With r²SCAN shifted to the HSE06 gap, we obtain for Sr3CaCu4O8 in Pmmm a calculated onset above band gap of 0.56 eV, an onset of direct absorption at 10 per μm of 2.90 eV, a direct absorption at 589 nm of 0.00 per μm and an efficiency of an ideal solar cell 0.5 μm thick by direct absorption of 6.5 %.
Calculations on C18H18N4O6 in P1 with r²SCAN+rVV10 shifted to the HSE06 gap yield a calculated onset above band gap of 0.47 eV, an onset of direct absorption at 10 per μm of 3.16 eV, a direct absorption at 589 nm of 0.00 per μm and an efficiency of an ideal solar cell 0.5 μm thick by direct absorption of 6.2 %.